[r2SCAN meta-GGA] rhombohedral Li7TaO6 (lithium tantalum oxide) [R3, no. 146], biaxial ε∥ = +2.4%, (0001) plane: strain normal to the (0001) plane = -1.609 %
[r2SCAN meta-GGA] Au2CdSiSe3Te [Cm]: hole mass (harmonic mean over directions) = 0.413 m_e, highest zone-centre vibration of the computed cell = 411.7 cm⁻¹